Computed values

When fcc Ir(100) under a thin melt-quenched TaN layer (layer of 44 atoms per nm², mean of 2 samples, 118 Å² surface cell) is calculated with PBEsol + spin-orbit coupling + Boltzmann transport (remark: the same calculation in r2SCAN missed its lab check; a learned potential made the layer), the diffuseness 1 - p of electron scattering (share of drift momentum lost, 0 if specular) is 0.762 and the added resistivity times thickness per surface of a thick film is 5.85 μΩ cm nm.